DFT results

Crystal & Case & Method & Result \\
\hline
intermediate of the gas-phase ligand exchange Ir(acac)(CO)2 + SiH2Cl2 → IrCl(CO)2 + SiH2ClOC(CH3)(CHC(CH3)(O)) & singlet, with both the old and the new bonds; acac: acetylacetonate & ωB97X-D3(BJ) & Ir-O distance (bond that the reaction breaks) 2.09 Å; Ir-O Mayer bond order (bond that the reaction breaks) 0.36; Si-Cl distance (bond that the reaction breaks) 2.18 Å; Si-Cl Mayer bond order (bond that the reaction breaks) 0.83; Ir-Cl distance (bond that the reaction forms) 2.45 Å; Ir-Cl Mayer bond order (bond that the reaction forms) 0.42 \\
gaseous Ir(hfac)(cod)⁻ & doublet, anion of: (1,5-cyclooctadiene)(hexafluoroacetylacetonato)iridium & ωB97X-D3(BJ) & Ir-O distance (center to ligand) 2.037 Å; shortest Ir-C distance (center to ligand) 2.070 Å; longest Ir-C distance (center to ligand) 2.086 Å; O-Ir-O angle 93 degrees; O-Ir-cod angle 134 degrees \\
transition state of the gas-phase ligand exchange Ir(acac)(CO)2 + AlCl3 → IrCl(CO)2 + Al(acac)Cl2 & singlet path, step 2 of 2; acac: acetylacetonate & ωB97X-D3(BJ) & Ir-O distance (bond that the reaction breaks) 2.17 Å; Ir-O Mayer bond order (bond that the reaction breaks) 0.18; Al-Cl distance (bond that the reaction breaks) 3.43 Å; Al-Cl Mayer bond order (bond that the reaction breaks) 0.08; Ir-Cl distance (bond that the reaction forms) 2.31 Å; Ir-Cl Mayer bond order (bond that the reaction forms) 0.75 \\
gaseous Ir(acac)3 & acac: acetylacetonato & PBE0-D3(BJ) & Ir-O distance (centre to ligand) 2.001 Å; intrinsic atomic orbital charge on the central Ir 1.28 e; Bader charge on the central Ir 1.66 e \\
intermediate of the gas-phase ligand exchange Ir(acac)(CO)2 + SiH2Cl2 → IrH(CO)2 + SiHCl2OC(CH3)(CHC(CH3)(O)) & singlet, whose only reacting bonds are the old Ir-O and the new Ir-H, off the path; acac: acetylacetonate & ωB97X-D3(BJ) & Ir-O distance (bond that the reaction breaks) 2.06 Å; Ir-O Mayer bond order (bond that the reaction breaks) 0.77; Si-H distance (bond that the reaction breaks) 2.63 Å; Si-H Mayer bond order (bond that the reaction breaks) 0.08; Ir-H distance (bond that the reaction forms) 1.61 Å; Ir-H Mayer bond order (bond that the reaction forms) 0.82 \\
gas-phase oxygen transfer Ir(acac)(CO)2 + N2O → IrO(acac)(CO)2 + N2 & acac: acetylacetonate & ωB97X-D3(BJ) & Ir-O distance (new bond in the first product) 1.77 Å; Ir-O Mayer bond order (new bond in the first product) 1.66; Hirshfeld charge on the Ir in the first product 0.32 e \\
reactant complex of the gas-phase ligand exchange Ir(acac)(CO)2 + AlI3 → IrI(CO)2 + Al(acac)I2 & singlet; acac: acetylacetonate & ωB97X-D3(BJ) & Ir-O distance (bond that the reaction breaks) 2.10 Å; Ir-O Mayer bond order (bond that the reaction breaks) 0.62; Al-I distance (bond that the reaction breaks) 2.49 Å; Al-I Mayer bond order (bond that the reaction breaks) 1.05; Ir-I distance (bond that the reaction forms) 3.14 Å; Ir-I Mayer bond order (bond that the reaction forms) 0.16 \\